At the r2SCAN+rVV10 level, the reaction Ga-N-H* + BCl3 → Ga-N-BCl2* + HCl (next cycle's ligand exchange; following N-H* + GaMe3 → N-GaMe2* + CH4 and then N-GaMe2* + NH3 → N-GaMe(NH2)* + CH4 and then N-GaMe(NH2)* + NH3 → N-Ga(NH2)2* + CH4; the grafted Ga is bonded to one N and one NH2 of the surface) on (0001)-oriented beta-Si3N4 with surface concentrations of 6.0 NH2/nm2 and 6.0 NH/nm2 (computational cell spanning 1.50 nm^2) shows a TS bond length of the new B-N bond of 1.41 Å, a TS bond length of the scissile N-H bond of 2.00 Å and a TS bond length of the scissile B-Cl bond of 2.51 Å.